Rh2Ge on SiGe(001)
functional: r²SCAN
interface energy: -0.142 J/m²

Ge/Si0.34375Ge0.65625 on Si(001)
functional: HSE06 + spin-orbit coupling
electron barrier from the first layer into the second: -0.156 eV
hole barrier from the first layer into the second: 0.369 eV
calculated first layer's gap: 0.455 eV
calculated second layer's gap: 0.668 eV

Al$_{0.9}$Si$_{0.1}$O$_{1.55}$/4H-SiC
functional: r2SCAN with hybrid band edges
remark: a learned potential made the glass; this method failed a lab check: barrier for electrons
electron barrier: 1.22 eV

vertical WTeS/HfS$_{2}$ heterostructure of monolayers
functional: r2SCAN+rVV10 with HSE06 band edges
remark: this method failed a lab check: barrier for holes
hole barrier from the lower sheet into the upper: -0.828 eV

P63/mmc RhTe(10-10) on Fm-3m Cu(110)
functional: r2SCAN+rVV10
work of separation: 1.68 J/m²
shortest distance across: 2.41 Å
contact potential: 0.247 eV

WTeSe on SnS
functional: r2SCAN+rVV10
binding energy: 19.4 meV/Å²
spacing: 3.39 Å
interface dipole: 0.0390 eV

cubic Pd$_{3}$Sn(111)/cubic SrTe(100) interface
functional: r2SCAN+rVV10
shortest distance across: 2.76 Å
interface dipole: 1.55 eV

Hg$_{0.125}$Zn$_{0.8125}$Mg$_{0.0625}$Te–GaSb heterointerface, strained to GaSb (110)
functional: HSE06 + spin-orbit coupling
remark: this method failed a lab check: barrier for electrons
electron barrier from the first layer into the second: -0.378 eV

rhombohedral Ge$_{4}$As$_{2}$Te$_{7}$(0001)/orthorhombic MgTi$_{2}$O$_{5}$(001) interface
functional: r2SCAN+rVV10
work of separation: 0.358 J/m²
shortest distance across: 2.98 Å
interface dipole: 0.0450 eV

rhombohedral RbYS$_{2}$(0001)/cubic SrF$_{2}$(111) heterojunction
functional: r2SCAN+rVV10 with HSE06 band edges
valence offset (film less substrate): 6.71 eV
conduction offset (film less substrate): 0.865 eV

orthorhombic SiS$_{2}$(110)/tetragonal SrMoO$_{4}$(001) interface, coincidence cell 2
functional: r2SCAN+rVV10
work of separation: 0.298 J/m²
shortest distance across: 3.11 Å
interface dipole: -0.486 eV

tetragonal Ta$_{5}$Si$_{3}$(211)/rhombohedral RbSmS$_{2}$(10$\bar{1}$4) interface
functional: r2SCAN+rVV10
shortest distance across: 2.47 Å
interface dipole: 1.97 eV